At the PBEsol level, dilithium cyanamide [I4/mmm] ((001) plane strained biaxially by +3%, remaining dimensions unchanged) shows a hole effective mass (harmonic mean over directions) of 1.162 mₑ, a strain-induced change in total energy of 5.293 meV per atom and a mean in-plane normal stress in the tension-positive convention of 2.507 GPa.

At the r2SCAN level, HfSiC2 [R3m] (-2.4% biaxial strain in the (0001) plane) (remark: doubtful) shows a hole effective mass (harmonic mean over directions) of 1.193 mₑ.